{"formula": "CCH₂CH₂CCCHCHC* → CCHCH₂CCCHCHC* + H* on Ru(0001)", "xc": "harmonic transition-state theory on optB88-vdW//rev-vdW-DF2", "remark": "the same calculation in rev-vdW-DF2 missed its lab check on barriers", "log10 of the forward rate constant in s⁻¹ (200 °C)": 7.9, "log10 of the forward rate constant in s⁻¹ (300 °C)": 8.8, "log10 of the forward rate constant in s⁻¹ (400 °C)": 9.4, "log10 of the backward rate constant in s⁻¹ (300 °C, per site at unit coverages)": 7.2}
{"formula": "the reaction SiH2F2* → SiH2F* + F* on Mo(110)", "xc": "harmonic transition-state theory on RPBE//rev-vdW-DF2", "remark": "it probably has a faster way to split", "log10 of the forward rate constant in s⁻¹ (200 °C)": 7.6, "log10 of the forward rate constant in s⁻¹ (300 °C)": 8.5, "log10 of the forward rate constant in s⁻¹ (400 °C)": 9.1, "log10 of the backward rate constant in s⁻¹ (300 °C, per site at unit coverages)": 8.1, "log10 of the reaction probability per collision from the gas (300 °C)": 0.0}